Simulation summary

crystal & space group & method & net magnetic moment μ [μB/atom] \\
\hline
Y2CBr2 & P-3m1 & HSE06+D3 & 0.00 \\
tetragonal BiTeTh & I4/mmm & r2SCAN+rVV10 & 0.00 \\